Calculated properties

- gaseous LuMe2, name: dimethyllutetium: G0W0@ωB97X-D3(BJ)//ωB97X-D3(BJ) (remark: not checked against measurements) IE of occupied level 1, numbered from the top with degenerate levels merged 6.2 eV, IE of occupied level 2, numbered from the top with degenerate levels merged 8.8 eV, IE of occupied level 3, numbered from the top with degenerate levels merged 9.0 eV, IE of occupied level 4, numbered from the top with degenerate levels merged 9.6 eV, IE of occupied level 5, numbered from the top with degenerate levels merged 9.9 eV, IE of occupied level 6, numbered from the top with degenerate levels merged 13.2 eV
- gaseous SeO2Cl, name: chlorodioxoselenium: G0W0@ωB97X-D3(BJ)//ωB97X-D3(BJ) (remark: not checked against measurements) IE of occupied level 1, numbered from the top with degenerate levels merged 11.5 eV, IE of occupied level 2, numbered from the top with degenerate levels merged 12.0 eV, IE of occupied level 3, numbered from the top with degenerate levels merged 12.3 eV, IE of occupied level 4, numbered from the top with degenerate levels merged 12.7 eV, IE of occupied level 5, numbered from the top with degenerate levels merged 12.9 eV, IE of occupied level 6, numbered from the top with degenerate levels merged 12.9 eV
- gaseous InMe3(py), name: trimethyl(pyridine)indium: G0W0@ωB97X-D3(BJ)//ωB97X-D3(BJ) IE of occupied level 1, numbered from the top with degenerate levels merged 8.4 eV
- gaseous Hf(OMe)4(py), name: tetramethoxo(pyridine)hafnium: G0W0@ωB97X-D3(BJ)//ωB97X-D3(BJ) (remark: not checked against measurements) IE of occupied level 1, numbered from the top with degenerate levels merged 9.4 eV, IE of occupied level 2, numbered from the top with degenerate levels merged 9.8 eV, IE of occupied level 3, numbered from the top with degenerate levels merged 10.1 eV, IE of occupied level 4, numbered from the top with degenerate levels merged 10.1 eV, IE of occupied level 5, numbered from the top with degenerate levels merged 10.5 eV, IE of occupied level 6, numbered from the top with degenerate levels merged 11.1 eV